Calculated properties

r2SCAN+SOC run on Ba₄CaF₁₀(101) surface (space group No. 87), 10.2 Å thick film (remark: doubtful: it includes the strain energy of another functional's geometry) finished: surface energy = 0.59 J/m²
r2SCAN+SOC run on NbW₄(110) surface (space group No. 12), 12.7 Å thick film finished: surface energy = 3.72 J/m²
DFT-PBEsol run on AuAsTe(010) surface (space group No. 8), 4.0 Å thick film finished: surface energy = 0.39 J/m²
PET-OMat-S (machine-learned potential) run on TaNbNi₂Al₄(010) surface (space group No. 8), 7.5 Å thick film finished: surface energy = 1.73 J/m²
DFT-PBEsol run on AlY (space group Pm-3m), (110) surface, 10.1 Å film finished: surface energy = 1.22 J/m²
DFT-r2SCAN run on La₂Se₃(0001) surface (space group No. 167), 6.5 Å thick film finished: surface energy = 0.68 J/m²
optB88-vdW run on BaAg₂(11-20) surface (space group No. 191), 9.6 Å thick film (remark: doubtful: it includes the strain energy of another functional's geometry) finished: surface energy = 0.73 J/m²
DFT-HSE06 run on Rh₂Ni₃(001) surface (space group No. 71), 12.8 Å thick film (remark: doubtful: it includes the strain energy of another functional's geometry) finished: surface energy = 1.46 J/m²